DFT results

ωB97M-V/SMD//B3LYP-D4 gives the fourth transition state in the aqueous cleavage of the Ge-N bond of GeF3-NH2 (a cluster model of the oxidised surface of a nitride of Ge) by HCl (3 further explicit waters, etchant at 1 mol/L, its parts already together, associative path; at this point: Ge-N breaks and 3 H transfers) a Wiberg index of the scissile Ge–N bond to the leaving group of 0.10, an IAO charge on the central Ge atom of 1.69 e and a net atomic charge of the leaving N from IAO population analysis of -0.84 e.